compound; space group; case; theory; E_form [eV/atom]; experiment
hexagonal Zr2Sn2C; P6_3/mmc; -; r²SCAN; -0.65; -
trigonal Li2TiF6; P-31m; -; r2SCAN+rVV10; -3.54; -
tetragonal CaSO4; I-4; -; r²SCAN; -2.22; CaSO4 (Cmcm): formation enthalpy = -1430 kJ/mol (298 K)
orthorhombic CuAlTe2; Pna2_1; -; r²SCAN; -0.42; -
tetragonal ZrAgHg2; P4/mmm; -; PBE; -0.03; -
tetragonal Na3O(NO2); P-42_1m; -; r²SCAN; -1.11; -
trigonal CaZnSi5As; P-3m1; -; r²SCAN; -0.29; -
monoclinic Tl3GaS3; C2/c; -; optB86b-vdW; -0.52; -
tetragonal Ni24Si8C; P4/mmm; spin-unpolarized; r²SCAN; -0.33; -
trigonal Ca2CdBr6; P-31m; -; vdW-DF3-opt2; -1.68; -
orthorhombic PrPd2Ga; Pnma; -; r²SCAN; -0.87; -
orthorhombic Ag3VS4; Pmn2_1; -; r²SCAN; -0.50; -
L21 TmPd2In; -; -; r²SCAN; -0.91; -
orthorhombic Ca(N3)2; Fddd; -; HSE06; -0.06; formation enthalpy = 3.5 kcal/mol (298 K)
cubic AcAlO3; Pm-3m; -; r²SCAN; -3.60; -
LiMgAlO3; C2/m; -; r²SCAN; -2.96; -